Formula & Symmetry & Case & Theory & Remark & Result \\
\hline
bixbyite In₂O₃ & - & N–Al complex (N_O–Al_In), charge-state-specific ground-state geometry & HSE06 & the supercell may bias an open shell's anisotropy; not checked against measurements & lowest principal value of the elastic dipole (positive if it expands the crystal) (charge +2, Fermi level at the valence band top) -7.6 eV; middle principal value of the elastic dipole (positive if it expands the crystal) (charge +2, Fermi level at the valence band top) -3.1 eV; highest principal value of the elastic dipole (positive if it expands the crystal) (charge +2, Fermi level at the valence band top) 5.3 eV \\
AlN & - & Na on the Al site (Na_Al), charge-state-specific ground-state geometry & DD-r2SCAN & not checked against measurements & lowest principal value of the elastic dipole (positive if it expands the crystal) (charge -2, Fermi level at the valence band top) -0.9 eV; middle principal value of the elastic dipole (positive if it expands the crystal) (charge -2, Fermi level at the valence band top) 22.9 eV; highest principal value of the elastic dipole (positive if it expands the crystal) (charge -2, Fermi level at the valence band top) 22.9 eV \\
Si & - & C–C complex (Cᵢ–C_Si), charge-state-specific ground-state geometry & HSE06 & the spin is unsure & lowest principal value of the elastic dipole (positive if it expands the crystal) (charge 0) -9.1 eV; middle principal value of the elastic dipole (positive if it expands the crystal) (charge 0) -9.1 eV; highest principal value of the elastic dipole (positive if it expands the crystal) (charge 0) 5.8 eV \\
4H-SiC & - & O–N complex (Oᵢ–Nᵢ), charge-state-specific ground-state geometry & r2SCAN & not checked against measurements & lowest principal value of the elastic dipole (positive if it expands the crystal) (charge +1, Fermi level at the valence band top) 10.2 eV; middle principal value of the elastic dipole (positive if it expands the crystal) (charge +1, Fermi level at the valence band top) 15.5 eV; highest principal value of the elastic dipole (positive if it expands the crystal) (charge +1, Fermi level at the valence band top) 50.3 eV \\
beta-Ga2O3 & C2/m & Bi on Ga's site, in its lowest form at each charge & DD-r2SCAN & not checked against measurements & lowest principal value of the elastic dipole (positive if it expands the crystal) (charge +2, Fermi level at the valence band top) 10.2 eV; middle principal value of the elastic dipole (positive if it expands the crystal) (charge +2, Fermi level at the valence band top) 14.0 eV; highest principal value of the elastic dipole (positive if it expands the crystal) (charge +2, Fermi level at the valence band top) 14.6 eV \\
theta-Al2O3 & C2/m & Mg on Al's site, in its lowest form at each charge & HSEsol & not checked against measurements & lowest principal value of the elastic dipole (positive if it expands the crystal) (charge -1, Fermi level at the valence band top) 5.8 eV; middle principal value of the elastic dipole (positive if it expands the crystal) (charge -1, Fermi level at the valence band top) 6.0 eV; highest principal value of the elastic dipole (positive if it expands the crystal) (charge -1, Fermi level at the valence band top) 8.3 eV \\
TiN & - & C in an interstitial position (Cᵢ), in the lowest-energy configuration along its migration path & r2SCAN & not checked against measurements & lowest principal value of the elastic dipole (positive if it expands the crystal) 14.9 eV; middle principal value of the elastic dipole (positive if it expands the crystal) 23.9 eV; highest principal value of the elastic dipole (positive if it expands the crystal) 23.9 eV \\
monoclinic HfO₂ & #14 & Br in an interstitial position (Brᵢ), in the lowest-energy configuration along its migration path & r2SCAN & a rival form or path lies close; not checked against measurements & lowest principal value of the elastic dipole (positive if it expands the crystal) (charge +1, Fermi level at the valence band top) 10.7 eV; middle principal value of the elastic dipole (positive if it expands the crystal) (charge +1, Fermi level at the valence band top) 22.1 eV; highest principal value of the elastic dipole (positive if it expands the crystal) (charge +1, Fermi level at the valence band top) 39.9 eV \\
cubic Y₂O₃ & - & Ni on the Y site (Ni_Y), charge-state-specific ground-state geometry & r2SCAN & the supercell may bias an open shell's anisotropy; not checked against measurements & lowest principal value of the elastic dipole (positive if it expands the crystal) (charge 0) -17.3 eV; middle principal value of the elastic dipole (positive if it expands the crystal) (charge 0) -11.2 eV; highest principal value of the elastic dipole (positive if it expands the crystal) (charge 0) -9.1 eV \\
monoclinic ZrO₂ & #14 & H–F complex (Hᵢ–Fᵢ), charge-state-specific ground-state geometry & r2SCAN & the supercell may bias an open shell's anisotropy; not checked against measurements & lowest principal value of the elastic dipole (positive if it expands the crystal) (charge +1, Fermi level at the valence band top) -2.1 eV; middle principal value of the elastic dipole (positive if it expands the crystal) (charge +1, Fermi level at the valence band top) 2.7 eV; highest principal value of the elastic dipole (positive if it expands the crystal) (charge +1, Fermi level at the valence band top) 8.3 eV \\
α-quartz SiO₂ & #154 & C on the O site (C_O), charge-state-specific ground-state geometry & HSE06 & not checked against measurements & lowest principal value of the elastic dipole (positive if it expands the crystal) (charge -2, Fermi level at the valence band top) -4.1 eV; middle principal value of the elastic dipole (positive if it expands the crystal) (charge -2, Fermi level at the valence band top) 0.9 eV; highest principal value of the elastic dipole (positive if it expands the crystal) (charge -2, Fermi level at the valence band top) 4.6 eV \\
GaAs & - & vacancy–B complex (V_As–B_Ga), charge-state-specific ground-state geometry & HSE06 & - & lowest principal value of the elastic dipole (positive if it expands the crystal) (charge +3, Fermi level at the valence band top) 1.4 eV; middle principal value of the elastic dipole (positive if it expands the crystal) (charge +3, Fermi level at the valence band top) 1.4 eV; highest principal value of the elastic dipole (positive if it expands the crystal) (charge +3, Fermi level at the valence band top) 8.3 eV \\
C & #227 & substitutional Li atom (Li_C), charge-state-specific ground-state geometry & HSE06 & - & lowest principal value of the elastic dipole (positive if it expands the crystal) (charge -1, Fermi level at the valence band top) 11.0 eV; middle principal value of the elastic dipole (positive if it expands the crystal) (charge -1, Fermi level at the valence band top) 12.8 eV; highest principal value of the elastic dipole (positive if it expands the crystal) (charge -1, Fermi level at the valence band top) 24.4 eV \\
A-La₂O₃ & - & Ge on the La site (Ge_La), charge-state-specific ground-state geometry & DD-r2SCAN & not checked against measurements & lowest principal value of the elastic dipole (positive if it expands the crystal) (charge +1, Fermi level at the valence band top) -8.8 eV; middle principal value of the elastic dipole (positive if it expands the crystal) (charge +1, Fermi level at the valence band top) -8.8 eV; highest principal value of the elastic dipole (positive if it expands the crystal) (charge +1, Fermi level at the valence band top) 4.5 eV \\
HfZrO4 & Pc & W on Hf's site next to interstitial H, an ordered alloy, in its lowest form at each charge & DD-r2SCAN & the supercell may bias an open shell's anisotropy; not checked against measurements & lowest principal value of the elastic dipole (positive if it expands the crystal) (charge -1, Fermi level at the valence band top) -1.8 eV; middle principal value of the elastic dipole (positive if it expands the crystal) (charge -1, Fermi level at the valence band top) 3.2 eV; highest principal value of the elastic dipole (positive if it expands the crystal) (charge -1, Fermi level at the valence band top) 12.6 eV \\
MgO & - & As in an interstitial position (Asᵢ), in the lowest-energy configuration along its migration path & PBEsol & not checked against measurements & lowest principal value of the elastic dipole (positive if it expands the crystal) (charge -1, Fermi level at the valence band top) 35.1 eV; middle principal value of the elastic dipole (positive if it expands the crystal) (charge -1, Fermi level at the valence band top) 41.7 eV; highest principal value of the elastic dipole (positive if it expands the crystal) (charge -1, Fermi level at the valence band top) 41.7 eV \\
InGaZnO₄ & #10 & F–Mg complex (Fᵢ–Mg_Zn), ordered cations, ground-state configuration in each charge state & r2SCAN & not checked against measurements & lowest principal value of the elastic dipole (positive if it expands the crystal) (charge -1, Fermi level at the valence band top) 0.4 eV; middle principal value of the elastic dipole (positive if it expands the crystal) (charge -1, Fermi level at the valence band top) 9.5 eV; highest principal value of the elastic dipole (positive if it expands the crystal) (charge -1, Fermi level at the valence band top) 12.3 eV \\
beta-Si3N4 & P63/m & B on Si's site next to C on Si's site, in its lowest form at each charge & DD-r2SCAN & the supercell may bias an open shell's anisotropy; not checked against measurements & lowest principal value of the elastic dipole (positive if it expands the crystal) (charge +1, Fermi level at the valence band top) -34.3 eV; middle principal value of the elastic dipole (positive if it expands the crystal) (charge +1, Fermi level at the valence band top) -15.2 eV; highest principal value of the elastic dipole (positive if it expands the crystal) (charge +1, Fermi level at the valence band top) -3.6 eV \\
GaN & - & F–vacancy complex (Fᵢ–V_Ga), charge-state-specific ground-state geometry & r2SCAN & not checked against measurements & lowest principal value of the elastic dipole (positive if it expands the crystal) (charge -2, Fermi level at the valence band top) 7.1 eV; middle principal value of the elastic dipole (positive if it expands the crystal) (charge -2, Fermi level at the valence band top) 9.0 eV; highest principal value of the elastic dipole (positive if it expands the crystal) (charge -2, Fermi level at the valence band top) 13.1 eV \\
alpha-quartz GeO₂ & - & H–H complex (Hᵢ–Hᵢ), charge-state-specific ground-state geometry & HSE06 & not checked against measurements & lowest principal value of the elastic dipole (positive if it expands the crystal) (charge 0) 2.9 eV; middle principal value of the elastic dipole (positive if it expands the crystal) (charge 0) 3.3 eV; highest principal value of the elastic dipole (positive if it expands the crystal) (charge 0) 4.2 eV \\
Al & Fm-3m & Zr on Al's site next to a vacancy of Al, in the lowest form on its migration path & PBEsol & this method missed its lab check & lowest principal value of the elastic dipole (positive if it expands the crystal) 0.2 eV; middle principal value of the elastic dipole (positive if it expands the crystal) 1.1 eV; highest principal value of the elastic dipole (positive if it expands the crystal) 1.1 eV \\
AlAs & - & H–H complex (Hᵢ–Hᵢ), charge-state-specific ground-state geometry & HSE06 & not checked against measurements & lowest principal value of the elastic dipole (positive if it expands the crystal) (charge 0) 1.6 eV; middle principal value of the elastic dipole (positive if it expands the crystal) (charge 0) 2.5 eV; highest principal value of the elastic dipole (positive if it expands the crystal) (charge 0) 2.5 eV \\
cuprite Cu₂O & - & Zn on the Cu site (Zn_Cu), charge-state-specific ground-state geometry & HSEsol & the supercell may bias an open shell's anisotropy; not checked against measurements & lowest principal value of the elastic dipole (positive if it expands the crystal) (charge 0) 1.5 eV; middle principal value of the elastic dipole (positive if it expands the crystal) (charge 0) 2.2 eV; highest principal value of the elastic dipole (positive if it expands the crystal) (charge 0) 3.0 eV \\
anatase TiO2 & I41/amd & vacancy of Ti next to interstitial H, in its lowest form at each charge & r2SCAN & not checked against measurements & lowest principal value of the elastic dipole (positive if it expands the crystal) (charge -3, Fermi level at the valence band top) -2.0 eV; middle principal value of the elastic dipole (positive if it expands the crystal) (charge -3, Fermi level at the valence band top) 10.3 eV; highest principal value of the elastic dipole (positive if it expands the crystal) (charge -3, Fermi level at the valence band top) 11.8 eV \\